## H_i close to the Si(001)–HfO2 boundary, 0.8 Å into the amorphous HfO2 from interface 2, the lower (001) face of Si against HfO2, bonded to 1 O at charge +1, bonded to 2 Hf at charge -1
r2SCAN results
remark: one site in one model; one charge is only metastable; its rebonding leaves an atom further out short of a bond; the same calculation in HSE06 missed its lab check
thermodynamic transition level ε(+1/0) relative to the Si valence band maximum: 1.65 eV

## Si dangling bond (backed by two Si and one O) with added O near the interface of HfO2/SiO2 on Si(001), depth 0.5 Å in the Si, lower (001) face against SiO2, interface 4
r2SCAN results
remark: one site in one model; one charge is only metastable; a lower structure may be missing; the passivant also bonds to other atoms; includes a wider rearrangement of the stack; the same calculation in HSE06 missed its lab check
thermodynamic transition level ε(0/-1) relative to the Si valence band maximum: -0.34 eV